Calculated properties

The reaction O-H* + Hf(NMe2)4 → O-Hf(NMe2)3* + HNMe2 (Hf(NMe2)4 = tetrakis(dimethylamido)hafnium) at a full inhibitor layer of phenylphosphonic acid (bound by PhPO3H2 + OH* → PC6H5O3* + H* + H2O; 3.3 per nm²), less one molecule per cell, on amorphous HfO₂ surface with an OH density of 6.7 nm⁻² (1.19 nm² cell, gas at 10 Pa) was studied in transition-state theory on HSE06-D3(BJ)//r2SCAN+rVV10 (remark: not checked against measurements; one patch of a glass that a learned potential made; with estimated vibrations), where its log10 of the rate constant of the reaction from the adsorbed state in s⁻¹ (250 °C) equals 4.9.